{"compound": "MoOF₄ on the (110) surface of molybdenum precovered with 10.7 NH species per nm²", "system": "1.12 nm² of surface per periodic cell", "method": "r2SCAN+rVV10//rev-vdW-DF2", "remark": "the same calculation in rev-vdW-DF2 missed its lab check on clean surfaces; it may split as it lands", "change in adsorbate binding energy from the clean surface (positive = weakened, negative = strengthened) [eV]": 1.22}
{"compound": "H₂ on the (0001) surface of ruthenium precovered with 9.8 NH species per nm²", "system": "1.02 nm² of surface per periodic cell", "method": "RPBE//rev-vdW-DF2", "remark": "the same calculation in rev-vdW-DF2 missed its lab check on clean surfaces; it may split as it lands; it binds differently on the clean surface", "change in adsorbate binding energy from the clean surface (positive = weakened, negative = strengthened) [eV]": 0.30}
{"compound": "atomic Si on Si-precovered Rh(211) (4.5 Si/nm²)", "system": "1.78 nm² of surface per periodic cell", "method": "RPBE//rev-vdW-DF2", "remark": "the same calculation in rev-vdW-DF2 missed its lab check on clean surfaces; the clean surface's cell may differ in width", "change in adsorbate binding energy from the clean surface (positive = weakened, negative = strengthened) [eV]": 0.64}